| Crystal | Symmetry | System | Functional | Remark | Result |
|---|---|---|---|---|---|
| AlCuPt₂ | #123 | +3% uniaxial strain along [110] | DFT-PBEsol | - | near-Fermi-level density of states (DOS, window half-width ≈ 0.2 eV) 0.173 states/eV per atom; average Fermi velocity 6.480 10⁵ m/s; energy relative to the unstrained structure 8.275 meV/atom; uniaxial stress (tension positive) 6.153 GPa |
| CdSiO3 | R32 | on the lattice of ZnSiO3 | WC | - | reciprocal of the direction-averaged inverse hole effective mass 1.152 mₑ |
| PtCoSi₂ | #99 | - | DFT-r2SCAN | doubtful: it includes the strain energy of another functional's geometry | formation energy -0.40 eV/atom |
| Sn | #74 | -1.5% biaxial strain in the (001) plane | GFN1-xTB (tight binding) | doubtful | energy relative to the unstrained structure 8.684 meV/atom; direction-averaged in-plane stress σ_ip (positive for tension) -4.378 GPa |
| BaSn3O4 | - | sheet | DFT-PBE | - | calculated bandgap energy 1.78 eV |
| BiSbSe3 | P2/m | - | DFT (LDA) | doubtful: it includes the strain energy of another functional's geometry | total energy with respect to the R3m configuration with 33% unlike-atom pairs -2.141 meV/atom |
| HfZr2N3 | P63/mmc | - | PET-OMat-S (machine-learned potential) | without LO-TO splitting | ω_max(Γ) 623 cm^-1 |
| PbMgSSe | #160 | - | revPBE | - | mean atomic volume 24.4 Å3/atom |